Computed values

formula  symmetry  case  functional  remark  result
wurtzite gallium mononitride  -  Ca–vacancy complex (Ca_Ga–V_N), spin-polarized, total moment 1 μB at charge state +1 and 0 μB at charge state 0  HSE06 + one-dimensional multiphonon theory  from an extrapolated curve; such values missed their lab check badly, and real capture can be far faster  direct multiphonon hole capture cross-section at 300 K, charge state 0 1e-14 cm²; direct multiphonon hole capture cross-section at 150 K, charge state 0 1.6e-14 cm²; direct multiphonon hole capture cross-section at 450 K, charge state 0 7.5e-15 cm²; direct multiphonon hole capture coefficient at 300 K for the defect in charge state 0 1e-07 cm³/s; activation energy of the hole capture cross section near 300 K for charge state 0 -0.02 eV
diamond-cubic germanium  Fd-3m  substitutional Pt atom, spin-polarized, total moment 1 μB at charge state -1 and 0 μB at charge state -2  HISS + one-dimensional multiphonon theory with HSE06 coupling  the spin is unsure; the carrier changes its orbital on the way; from an extrapolated curve; other routes probably dominate; such values missed their lab check badly, and real capture can be far faster  direct multiphonon hole capture cross-section at 300 K, charge state -2 1.1e-22 cm²
monoclinic HfO2  P21/c  interstitial Hf, net spin 0 μB at charge +4 and 1 μB at charge +3  HSE06 + one-dimensional multiphonon theory  an unsure charge correction; from an extrapolated curve; other routes probably dominate; such values missed their lab check badly, and real capture can be far faster  σ_n (direct multiphonon, 300 K, q = +4) 6.3e-21 cm²; σ_n (direct multiphonon, 150 K, q = +4) 1.6e-21 cm²; σ_n (direct multiphonon, 450 K, q = +4) 4.3e-20 cm²; direct multiphonon electron capture coefficient at 300 K for the defect in charge state +4 5.9e-14 cm³/s; thermal activation energy of σ_n near 300 K, electron capture at q = +4 0.10 eV
beta-Si3N4  P63/m  N on Si's site, net spin 1 μB at charge -2 and 0 μB at charge -3  DD-r2SCAN + one-dimensional multiphonon theory with HSE06 coupling  the repulsion is overstated; such values missed their lab check badly, and real capture can be far faster  σ_n (direct multiphonon, 300 K, q = -2) 8.2e-21 cm²
diamond cubic elemental silicon  Fd-3m  C–vacancy pair (C_Si–V_Si), spin-polarized, total moment 0 μB at charge state 0 and 1 μB at charge state -1  HSE06 + one-dimensional multiphonon theory  the spin is unsure; may be a broken-symmetry spin state; from an extrapolated curve; other routes probably dominate; such values missed their lab check badly, and real capture can be far faster  direct multiphonon hole capture cross-section at 300 K, charge state -1 4.6e-18 cm²; direct multiphonon hole capture cross-section at 150 K, charge state -1 9.7e-19 cm²; direct multiphonon hole capture cross-section at 450 K, charge state -1 2.3e-17 cm²; direct multiphonon hole capture coefficient at 300 K for the defect in charge state -1 7.2e-11 cm³/s; activation energy of the hole capture cross section near 300 K for charge state -1 0.09 eV
monoclinic gallium sesquioxide  -  Mn-for-Ga substitution, at the Ga site with 6 O neighbors (average distance 2.00 Å), spin moment 3 μB in the +1 charge state and 4 μB in the 0 charge state  HISS + one-dimensional multiphonon theory with HSE06 coupling  from an extrapolated curve; other routes probably dominate; depends on where the coupling is taken; such values missed their lab check badly, and real capture can be far faster  σ_n (direct multiphonon, 300 K, q = +1) 3.7e-19 cm²
indium gallium zinc oxide  P2/m  Se-for-O substitution, with an ordered cation distribution, O site with local environment 1 Ga + 3 In, mean neighbour distance 2.15 Å, net spin moment 1 μB when the charge is +1 and 0 μB when it is 0, in a metastable geometry when it is +1  r2SCAN + one-dimensional multiphonon theory with HSE06 coupling  one charge is never the lowest (negative U); from an extrapolated curve; other routes probably dominate; such values missed their lab check badly, and real capture can be far faster  direct multiphonon hole capture cross-section at 300 K, charge state 0 2.9e-18 cm²
alpha-quartz silicon(IV) oxide  -  Li interstitial, spin-polarized, total moment 1 μB at charge state 0 and 0 μB at charge state -1  HISS + one-dimensional multiphonon theory with HSE06 coupling  one charge is never the lowest (negative U); one vibration describes it poorly; such values missed their lab check badly, and real capture can be far faster  σ_n (direct multiphonon, 300 K, q = 0) 1e-19 cm²
monoclinic zirconium(IV) oxide  -  Ru-for-Zr substitution, spin-polarized, total moment 3 μB at charge state +1 and 2 μB at charge state 0  HISS + one-dimensional multiphonon theory with HSE06 coupling  the host also self-traps holes; such values missed their lab check badly, and real capture can be far faster  direct multiphonon hole capture cross-section at 300 K, charge state 0 9.4e-20 cm²
cubic gallium monoarsenide  -  Si–vacancy complex (Si_Ga–V_As), spin-polarized, total moment 1 μB at charge state +1 and 0 μB at charge state 0  HISS + one-dimensional multiphonon theory with HSE06 coupling  one charge is never the lowest (negative U); from an extrapolated curve; other routes probably dominate; such values missed their lab check badly, and real capture can be far faster  σ_n (direct multiphonon, 300 K, q = +1) 7.4e-22 cm²
α-aluminum(III) oxide  R-3c  P-for-Al substitution, spin-polarized, total moment 1 μB at charge state +1 and 0 μB at charge state 0  HSE06 + one-dimensional multiphonon theory  one charge is never the lowest (negative U); other routes probably dominate; such values missed their lab check badly, and real capture can be far faster  σ_n (direct multiphonon, 300 K, q = +1) 4.2e-17 cm²; σ_n (direct multiphonon, 150 K, q = +1) 4.5e-17 cm²; σ_n (direct multiphonon, 450 K, q = +1) 7.6e-17 cm²; direct multiphonon electron capture coefficient at 300 K for the defect in charge state +1 7.9e-10 cm³/s; thermal activation energy of σ_n near 300 K, electron capture at q = +1 0.02 eV
ordered Hf0.5Zr0.5O2  Pc  Cu-for-Hf substitution, spin-polarized, total moment 2 μB at charge state -1 and 1 μB at charge state -2  HISS + one-dimensional multiphonon theory with HSE06 coupling  the host also self-traps holes; near or past the s-wave limit, so it only shows fast capture; such values missed their lab check badly, and real capture can be far faster  direct multiphonon hole capture cross-section at 300 K, charge state -2 1.5e-14 cm²
wurtzite AlN  P63mc  N on Al's site, net spin 1 μB at charge -3 and 0 μB at charge -4, in a metastable form at charge -3  HISS + one-dimensional multiphonon theory with HSE06 coupling  an unsure charge correction; one vibration describes it poorly; other routes probably dominate; the repulsion is overstated; such values missed their lab check badly, and real capture can be far faster  σ_n (direct multiphonon, 300 K, q = -3) 1.6e-22 cm²
hexagonal lanthanum sesquioxide  -  Al-for-La substitution, spin-polarized, total moment 1 μB at charge state +1 and 0 μB at charge state 0  HISS + one-dimensional multiphonon theory with HSE06 coupling  the host also self-traps holes; from an extrapolated curve; such values missed their lab check badly, and real capture can be far faster  direct multiphonon hole capture cross-section at 300 K, charge state 0 7.4e-15 cm²
zinc-blende Si0.5Ge0.5  -  Y-for-Si substitution, ordered-alloy cell, N↑ − N↓ equivalent to 0 μB with defect charge +1 and 1 μB with defect charge 0  r2SCAN + one-dimensional multiphonon theory with HSE06 coupling  one vibration describes it poorly; such values missed their lab check badly, and real capture can be far faster  direct multiphonon hole capture cross-section at 300 K, charge state 0 5.6e-16 cm²
4H-carborundum  -  Co-for-Si substitution, Si(h) site, total magnetization 3 μ_B (q = 0) and 4 μ_B (q = -1), metastable structure at q = 0  r2SCAN + one-dimensional multiphonon theory with HSE06 coupling  the spin is unsure; a lower electronic state was found; from an extrapolated curve; other routes probably dominate; such values missed their lab check badly, and real capture can be far faster  direct multiphonon hole capture cross-section at 300 K, charge state -1 2.2e-15 cm²